[PBEsol] Hf2S3, (010) film, t ≈ 11 Å, outermost S atoms replaced with Se: DOS near E_F (about ±0.2 eV) = 0.380 states/eV per atom
[HISS] CdSnZnO3 in P21/m, no. 11: theoretical largest E_g near the Fermi energy = 2.251 eV, theoretical HOMO-LUMO gap = 2.251 eV
[r²SCAN+D3(BJ)] Ta2PdS6 in C2/m: DOS near E_F (about ±0.4 eV) = 0.105 states/eV per atom, modulus of rigidity (Hill average) = 28.15 GPa, aggregate Young's modulus Y (VRH) = 70.83 GPa, Poisson's ratio (Hill) = 0.258
[optB88-vdW] VMo4Si10 in I4/mmm, no. 139, Si-site Sb (site 5 of 5), dopant: Sb, 10%: DOS near E_F (about ±0.4 eV) = 0.200 states/eV per atom
[PBEsol+D3] InAl2Sb3 in C2, (100) surface, 13.3 Å film (remark: doubtful: it includes the strain energy of another functional's geometry): specific surface energy = 0.69 J/m²
[PBEsol] Ga3Al2PAs4 in Cm, (010) surface, 4.0 Å film: specific surface energy = 0.64 J/m²
[HISS] Cs2NiBr5(1 0 0) surface in I4mm, no. 107, 15.0 Å thick layer: electron affinity (EA) = 6.07 eV
[HSE06] RhPt4Al5(1 1 0) surface in P4/m, no. 83, 14.3 Å thick layer: theoretical bandgap = 0.00 eV